First-principles data

With DFT-r2SCAN, we obtain for monoclinic AgHg4F10 (silver mercury fluoride) (C2/m) a hole mass (along b) of 1.5 m_e.